First-principles data

- hydroxylated (101) face of α-cristobalite SiO2 with 4.9 OH nm⁻² present as single silanols, band of the antisymmetric Si-O stretch of O bonded to Mg and two Si (one mode per cell) at the reacting site after the step Mg-O-H* + HfCl4 → Mg-O-HfCl3* + HCl (earlier: MgCp2 binds at O-H and loses Cp as CpH, then H2O replaces the grafted group's Cp with OH, releasing CpH), 1.6 nm² surface cell: r²SCAN+rVV10 (remark: not checked against measurements; the product may have lower forms) per-cell infrared absorption intensity for light polarized normal to the surface 32 km/mol
- β-Si3N4(0001) with NH2 and NH coverages of 6.0 and 6.0 nm⁻², band of the antisymmetric N-H stretch of NH2 bonded to Hf (one mode per cell) at the reacting site before the step N-Hf(NH2)(NMe2)2* + NH3 → N-Hf(NH2)2(NMe2)* + HNMe2 (earlier: Hf(NMe2)4 binds at N-H and loses NMe2 as HNMe2, then NH3 replaces the grafted group's NMe2 with NH2, releasing HNMe2), 1.5 nm² surface cell: PBEsol (remark: not checked against measurements; rough, from few k-points) IIR per cell (in-plane, x + y) 0.2 km/mol
- α-Al2O3(0001) (hydroxylated, bridging OH: 15.3 nm⁻²), band of the bend of OH bonded to two Al and Zn (the 3rd highest in wavenumber of 3 such; 2 modes per cell) at the reacting site after the step O-SiMe3* + ZnEt2 → O-ZnEt* + SiMe3Et (earlier: SiMe3(NMe2) binds at O-H and loses NMe2 as HNMe2), 1.4 nm² surface cell: rev-vdW-DF2 (remark: not checked against measurements; the product may have lower forms) per-cell infrared absorption intensity for light polarized normal to the surface 67 km/mol
- otherwise H-covered Si(110), band of the Si-H stretch of SiH3 bonded to Si (one mode per cell) at the reacting site after the step Si2H6(g) → SiH3* + SiH3* (at two bonded surface atoms (bare Si and bare Ge)), 1.3 nm² cell: rev-vdW-DF2 (remark: not checked against measurements; the product may have lower forms) per-cell infrared absorption intensity for light polarized normal to the surface 0.1 km/mol
- uncovered (111) face of iridium, band of the Al-Cl stretch of Cl bonded to Al (one mode per cell) at the reacting site after the step AlCl3 → AlCl2* + Cl*, 1.0 nm² surface cell: r²SCAN+rVV10 (remark: not checked against measurements; the product may have lower forms) per-cell infrared absorption intensity for light polarized normal to the surface 55 km/mol
- uncovered (110) face of molybdenum, band of the W-C stretch of C bonded to three Mo, O and W (one mode per cell) at the reacting site after the step W(CO)6 → W(CO)5* + CO*, 1.1 nm² surface cell: rev-vdW-DF2 (remark: not checked against measurements; the product may have lower forms) per-cell infrared absorption intensity for light polarized normal to the surface 0.0 km/mol
- bare p(2x2) Ge(100) slab with buckled Ge–Ge dimers, band of the Mo-O stretch of O bonded to Ge and Mo (one mode per cell) at the reacting site after the step MoO2Cl* → MoO2* + Cl* (earlier: MoO2Cl2 dissociates at its bond to Cl), 1.3 nm² surface cell: rev-vdW-DF2 (remark: not checked against measurements; the product may have lower forms) per-cell infrared absorption intensity for light polarized normal to the surface 3.4 km/mol
- 4H-SiC(0001) passivated with one OH group per surface silicon, band of the O-H stretch of weakly hydrogen-bonded OH bonded to Si (one mode per cell) at the reacting site after the step O-H* + Hf(NMe2)4 → O-Hf(NMe2)3* + HNMe2, 1.0 nm² surface cell: rev-vdW-DF2 (remark: not checked against measurements; an idealized termination; the product may have lower forms) per-cell infrared absorption intensity for light polarized normal to the surface 17 km/mol
- clean amorphous InGaZnO4 surface, band of the antisymmetric deformation of CH3 bonded to Ga (mixed with the antisymmetric deformation of CH3 bonded to Al; 2 modes per cell) at the reacting site before the step AlMe2* → AlMe* + Me* (earlier: AlMe3 monomer dissociates at its bond to Me), 1.2 nm² surface cell: r²SCAN+rVV10 (remark: not checked against measurements; one small patch, and a learned potential made the glass) per-cell infrared absorption intensity for light polarized normal to the surface 2.6 km/mol
- bare (110) facet of InP, band of the umbrella of CH3 bonded to Si (3 modes per cell) at the reacting site after the step SiMe3(NMe2) → SiMe3* + NMe2*, 1.5 nm² surface cell: r²SCAN+rVV10 (remark: not checked against measurements; the product may have lower forms) per-cell infrared absorption intensity for light polarized normal to the surface 11 km/mol
- Ru(0001) with a (2×2) O adlayer at quarter-monolayer coverage in hcp hollows, band of the umbrella of CH3 bonded to O (one mode per cell) at the reacting site after the step MeOH → OMe* + H* (MeOH dissociates at a bond to H), 1.0 nm² surface cell: PBEsol (remark: not checked against measurements; the product may have lower forms) per-cell infrared absorption intensity for light polarized normal to the surface 1.3 km/mol
- uncovered (111) face of rhodium, band of the Zn-C stretch of CH2 bonded to C and Zn (one mode per cell) at the reacting site after the step ZnEt2 → ZnEt* + Et*, 1.0 nm² surface cell: r²SCAN+rVV10 (remark: not checked against measurements; the product may have lower forms) per-cell infrared absorption intensity for light polarized normal to the surface 3.4 km/mol
- uncovered (111) face of aluminum, band of the Al-Cl stretch of Cl bonded to Al (one mode per cell) at the reacting site after the step MoCl4* → MoCl3* + Cl* (earlier: MoCl5 dissociates at its bond to Cl), 1.1 nm² surface cell: rev-vdW-DF2 (remark: not checked against measurements; the product may have lower forms) per-cell infrared absorption intensity for light polarized normal to the surface 32 km/mol
- AlN(10-10) slab with a single H adsorbed on every top-layer N and a single NH2 on every top-layer Al, band of the scissor of NH2 bonded to Hf (2 modes per cell) at the reacting site after the step N-H* + N-Hf(NH2)3* → (N)2Hf(NH2)2* + NH3 (earlier: HfCl4 binds at N-H and loses Cl as HCl, then NH3 replaces the grafted group's Cl with NH2, releasing HCl (three times)), 0.9 nm² surface cell: rev-vdW-DF2 (remark: not checked against measurements; the product may have lower forms) per-cell infrared absorption intensity for light polarized normal to the surface 28 km/mol